PBEsol gives the (11-20) surface of Mg4PtPdGe2 (P-6m2) (6.6 Å film) a surface energy of 1.03 J/m2. BEEF-vdW gives Ni2GeO4 (Fd-3m, No. 227) a largest on-site spin moment of 1.573 μB. When Ni2GeO4 (Fd-3m) is measured, the ordered moment is 2.2 μB (spinel, for Ni, neutron diffraction). r2SCAN predicts that the (10-11) surface of In2Te3 (R-3c) (9.2 Å film) (remark: doubtful: the cells may differ in a second way, such as a distortion that only some of them made, so their differences needn't come from the stated change) has a surface energy of 0.00 J/m2. OFR2 gives CaMnNiP2 (I-4m2, No. 119) a density of states within about 0.4 eV of the Fermi energy of 0.581 states/eV per atom.